DFT results

| Compound | Space group | Functional | Magnetic moment [μB per atom] |
|---|---|---|---|
| YNb2O5N | Pnma | HSE06 hybrid DFT | 0.00 |
| Rb2NaSbSe4 | I-42m | r2SCAN+rVV10 | 0.00 |